According to r²SCAN on HSE06 geometries, the complex formed by a Ti-for-Hf substitution and a missing O atom in HfO2 (Pca21, no. 29) (charge -1, spin 1/2, on the O site with 4 Hf at a mean 2.18 Å, about C1 symmetry, nucleus: Hf with 6 O at 2.05 to 2.22 Å, 3.35 Å from the atom with the most spin, mean of 2 alike) (remark: hardly checked against measurements for such a metal; the electron may be partly the host's own; the isotropic part lacks core polarization) has an isotropic ¹⁷⁷Hf hyperfine coupling a of -25.2 MHz and an axial ¹⁷⁷Hf hyperfine coupling b (A∥ = a + 2b) of -1.17 MHz. According to DD-PBE0 on HSE06 geometries, the complex formed by Si on the Hf site and a missing O atom in HfSiO4 (I41/amd, no. 141) (charge +1, spin 1/2, about Cs symmetry, nucleus: Hf with 8 O at 2.10 to 2.28 Å, 3.65 Å from the atom with the most spin) (remark: this charge is never the stable one; the isotropic part lacks core polarization) has an isotropic ¹⁷⁷Hf hyperfine coupling a of 29.8 MHz and an axial ¹⁷⁷Hf hyperfine coupling b (A∥ = a + 2b) of 2.24 MHz. According to r²SCAN on HSE06 geometries, the complex formed by a N-for-O substitution and an Y-for-Zr substitution in HfZrO4 (Pc, no. 7) (polar orthorhombic phase, Hf and Zr in alternate (001) planes, charge +3, spin 1/2, on the O site with 1 Hf and 2 Zr at a mean 2.11 Å, about C1 symmetry, nucleus: Hf with 6 O at 1.98 to 2.24 Å and 1 N at 2.25 Å, 2.25 Å from the atom with the most spin) (remark: the isotropic part lacks core polarization) has an isotropic ¹⁷⁷Hf hyperfine coupling a of -12.3 MHz and an axial ¹⁷⁷Hf hyperfine coupling b (A∥ = a + 2b) of 4.73 MHz.